DFT results

PBE+U run on Cs3FeO3 [P21/c] finished: ΔH_f = -1.58 eV per atom
GGA-PBE run on AlInSb2 [P-4m2] (remark: doubtful: it includes the strain energy of another functional's geometry) finished: ΔH_f = -0.13 eV per atom
GGA-PBE run on Ag4Br3Cl [Pm-3m] finished: ΔH_f = -0.40 eV per atom
r²SCAN run on ZrHf2SiO8 [Cmmm] finished: ΔH_f = -3.50 eV per atom
PBE+D3(BJ) run on In4Te2SeS [Pm] finished: ΔH_f = -0.39 eV per atom
GGA-PBE run on Co8NbTi3 [R3m] (remark: doubtful: it includes the strain energy of another functional's geometry) finished: ΔH_f = -0.26 eV per atom
revPBE run on AgCo [P-6m2] finished: ΔH_f = 0.43 eV per atom
GGA-PBE run on AgCo2Ho2 [P4/mbm] finished: ΔH_f = -0.20 eV per atom
WC run on MoZr2N3 [P-3m1] finished: ΔH_f = -1.59 eV per atom
GGA-PBEsol run on AlB3N4 [P-6m2] (remark: doubtful: it includes the strain energy of another functional's geometry) finished: ΔH_f = -0.64 eV per atom
rev-vdW-DF2 run on In2Au3Pd3 [R-3m] (remark: doubtful: it includes the strain energy of another functional's geometry) finished: ΔH_f = -0.26 eV per atom
PET-MAD-S 1.6 (machine-learned potential) run on PtHfSe4 [P2/m] (remark: doubtful: it includes the strain energy of another functional's geometry) finished: ΔH_f = -0.90 eV per atom
rev-vdW-DF2 run on Pb3C2Ge [Imm2] finished: ΔH_f = 1.14 eV per atom
MACE-MPA-0 (machine-learned potential) run on Mg3Cu5S7Se [P3m1] finished: ΔH_f = -0.58 eV per atom
PET-MAD-S 1.6 (machine-learned potential) run on SnTiS3Se [P3m1] (remark: doubtful: it includes the strain energy of another functional's geometry) finished: ΔH_f = -0.94 eV per atom
GGA-PBE run on Ta5ZrC6 [P-3m1] (remark: doubtful: it includes the strain energy of another functional's geometry) finished: ΔH_f = -0.75 eV per atom
GGA-PBE run on Rb6Cl5Br [Cmmm] (remark: doubtful: it includes the strain energy of another functional's geometry) finished: ΔH_f = -1.89 eV per atom
PET-OMat-S (machine-learned potential) run on Pb3Ba3P4S16 [C2/m] finished: ΔH_f = -0.81 eV per atom
MACE-MPA-0 (machine-learned potential) run on SnGe [P63mc] finished: ΔH_f = 0.01 eV per atom
GGA-PBEsol run on Pd6ZnBBi [P-6] finished: ΔH_f = -0.27 eV per atom
GGA-PBEsol run on ZnPbS2 [R-3m] finished: ΔH_f = -0.49 eV per atom
PET-OMat-S (machine-learned potential) run on Al2Ga3In3P8 [P3m1] finished: ΔH_f = -0.37 eV per atom
GGA-PBE run on Al2GaBN4 [P3m1] finished: ΔH_f = -0.87 eV per atom
GGA-PBEsol run on Al2Ga2YN5 [Cm] (remark: doubtful: it includes the strain energy of another functional's geometry) finished: ΔH_f = -0.86 eV per atom